At the r2SCAN+rVV10 level, BiSc$_3$S$_6$ [P2$_1$/m] shows a m$_h$* along the lightest direction of 0.58 m0, a hole effective mass in the heaviest direction of 1.91 m0, an energy separation between the VBM and the opposite-spin valence band edge of 0.00 eV and a splitting between the top two valence bands at the VBM of 0.19 eV.
According to DFT-r2SCAN, LuScRu2 [Fm-3m] has a volume per atom of 17.2 Å^3/atom.
At the DFT-HSE06 level, Fe$_2$Ge$_3$O$_8$ [P6$_3$mc] shows a net magnetization of 0.00 μB/atom.
At the DFT-HSE06 level, Pt$_3$V(SO$_4$)$_4$ [P$\bar{1}$] shows a computed energy band gap of 3.05 eV.
According to r2SCANh, Cu$_9$Al$_{27}$As$_{17}$PSe$_{18}$ [Pmm2] has a computed energy band gap of 1.99 eV.
According to DFT-r2SCAN, Y$_4$CN [R$\bar{3}$m] has a volume per atom of 22.1 Å^3/atom.
According to DFT-r2SCAN, Na$_3$PdAs$_3$ [Pnma] has a net magnetization of 0.00 μB/atom.
At the an optimally tuned hybrid (PBE-based, with a spin-orbit correction) level, Rb$_2$TiW$_3$O$_{12}$ [R$\bar{3}$m] shows a computed energy difference ΔE$_g$ between the smallest direct and fundamental band gaps using the optimally tuned (OT) hybrid of 0.09 eV.
According to r2SCAN+rVV10, CuAsTe [Pnma] has a K$_0$ of 63 GPa.
At the r2SCAN+U level, HfZr7Mo8O32 [I-42m] shows a modulus of rigidity of 141 GPa and a modulus of elasticity in tension of 361 GPa.
At the DFT-r2SCAN level, KNbB$_2$O$_6$ [Pmn2$_1$] shows a depth of the hole polaron level of 2.67 eV and a self-trapping energy E$_{ST}$ of a hole of 0.954 eV.
According to the study of adsorption in HSE06+D4 (starting from r2SCAN's structures), the (001) surface of K2UO4 [I4/mmm] (slab: large) has a ΔE$_{ads}$(CO) at the HSE06-D4 level of -0.18 eV.
At the DFT-r2SCAN level, HfZr2N4 [Cmcm] (elements: metals) shows a formation energy E$_f$ of the most favorable swap defect between two different elements of -0.26 eV.
According to DFT-r2SCAN, CsGdCdS$_3$ [Cmcm] has a modulus of rigidity of 17 GPa and a modulus of elasticity in tension of 43 GPa.
According to DFT-r2SCAN, HfTiAl6 [P4/mmm] has a modulus of rigidity of 95 GPa and a modulus of elasticity in tension of 224 GPa.
At the RPBE level, HfCuSiAs [P4/nmm] shows a hydrogen adsorption energy calculated with the RPBE functional of -0.37 eV.
According to r2SCAN+rVV10, Au2Sn3 [Pnma] has a modulus of rigidity of 26 GPa and a modulus of elasticity in tension of 70 GPa.
According to the study of adsorption in HSE06+D4 (starting from r2SCAN+rVV10's structures), the (011) surface of BaAl2Te2Se2 [Cccm] has an O adsorption energy (HSE06+D4) of 0.64 eV, a S adsorption energy (HSE06+D4) of -0.33 eV and an oxygen adsorption energy minus sulfur adsorption energy using HSE06 with the D4 dispersion correction of 0.97 eV.
At the DFT-r2SCAN level, a H$_{\mathrm{i}}$ center in hcp Tm [P6$_3$/mmc] (remark: 4f moments left out) shows a H binding energy (one added atom) of 1.09 eV, a volume change on inserting one H atom of 2.3 Å3 and a change in total magnetization of the cell upon insertion of one H atom of -0.75 μB.
At the DFT-r2SCAN level, a Be$_{\mathrm{i}}$ center in Hf$_3$Zr$_2$N$_4$ [C2/m] shows a Be binding energy (one added atom) of -0.97 eV, a volume change on inserting one Be atom of 8.3 Å3 and a change in total magnetization of the cell upon insertion of one Be atom of 0.00 μB.
According to DFT-r2SCAN, Ta2Nb2Pd [I4/mmm] has a volume per atom of 17.5 Å^3/atom.
At the r2SCAN+rVV10 level, NaBiO$_2$ [C2/c] shows a ΔH$_f$ of -1.52 eV atom⁻¹.
At the DFT-r2SCAN level, MnIr$_7$N$_{16}$ [P1] shows a net magnetization of 0.00 μB/atom.
According to r2SCAN+rVV10, a neutral Bi vacancy in Bi10Te3 [R-3m] (Bi-rich) has an energy of formation of 0.30 eV.